Computed values

Ge4SSeTe2, 2D sheet, +1% biaxial strain in its plane by rev-vdW-DF2 → VBM depth below vacuum 4.57 eV
rhombohedral Mg2AsBr in R3m, no. 160 by PBE → V/N 29.9 Å3/atom